Crystal, Space group, Method, Calculated band gap [eV]
Sn₂Si₃C₃, Pm, MS-B86bl, 0.00